DFT results

formula, symmetry, theory, result
Ir4Zn5, I4/mmm, r2SCAN, "electrons per atom (filled shells, Ir 5d) 8.3; band centre from the Fermi level (filled shells, Ir 5d) -2.95 eV; electrons per atom (filled shells, Zn 3d) 10; band centre from the Fermi level (filled shells, Zn 3d) -7.52 eV"
La2Pd5Sn, I4mm, r2SCAN, "electrons per atom (filled shells, Sn 5s) 1.4; band centre from the Fermi level (filled shells, Sn 5s) -7.72 eV; electrons per atom (filled shells, Sn 5p) 2.9; band centre from the Fermi level (filled shells, Sn 5p) -2.54 eV"